Computed values

When an O atom (bonded to 1 In, 2 Ga and 1 Zn; 3.68 Å from the defect) at an O vacancy (charge +2; the missing O was bonded to 2 Ga and 1 Zn; nearest metals Ga at 2.0 Å, Ga at 2.3 Å, Ga at 2.6 Å, Zn at 2.7 Å and In at 3.4 Å) in a-In–Ga–Zn–O with cation ratio In:Ga:Zn = 1:4:1 is calculated with LAK on r²SCAN geometries (remark: such values missed their lab check; a learned potential made the glass; includes a lasting rearrangement of the glass), the nuclear quadrupole coupling constant C_Q of ¹⁷O is -2.16 MHz.